Simulation summary

formula; space group; case; functional; remark; result
a Si dangling bond (backed by three N) near the interface of Si3N4 on the polar faces of GaN; -; 5.1 Å into the amorphous Si3N4 from interface 2, the N face, (000-1), of GaN against Si3N4, total charge 0, reaction: Si• + HF → Si-F + H; LC-ωPBE; "one path at one site in one model; a higher saddle may be missing; more than one step, with one saddle converged; not checked against measurements"; reverse activation energy 0.82 eV
AlPt; P213, #198; free-standing (100) slab, 2.93 nm thick,, at 300 K, transport along the better-conducting in-plane <100> axis, 24 atomic layers thick, two Al/Pt surfaces each cut 0.92 Å above the adjacent Al/Pt layer; PBEsol on rescaled r2SCAN geometries; not checked against measurements; "ballistic conductance per unit width G/W 6.88 G₀/nm; conductance per unit cross-section in the ballistic limit 0.182 ×10¹⁵ S/m²; bulk-normalized ballistic conductance per area 0.874; electrical conductivity normalized to the bulk value for the same constant relaxation time 0.825"
the gas-phase reaction GeCl2(OH)2 → GeCl2(OH) + OH; -; -; PBE0-D3(BJ); not checked against measurements; "ΔH_diss(298 K) of the bond 400.3 kJ/mol; ΔS_rxn at 298 K and 1 bar 162 J/(mol K)"
a-Ga-Zn-O (cation ratio Ga:Zn = 1:2); -; "O atom (bonded to 1 Ga and 3 Zn; to 1 Ga and 2 Zn without the defect; 3.02 Å from the defect) at an O vacancy (charge 0; the missing O was bonded to 4 Zn; nearest metals Zn at 1.5 Å, Zn at 1.5 Å, Zn at 1.8 Å, Ga at 2.9 Å and Zn at 3.0 Å)"; r2SCAN; "not checked against measurements; a learned potential made the glass; with the core hole its sign may differ"; "initial-state ΔBE(O 1s) vs. the O mean in the defect-free film 0.42 eV; defect-induced initial-state shift in the O 1s binding energy of the same atom 0.63 eV"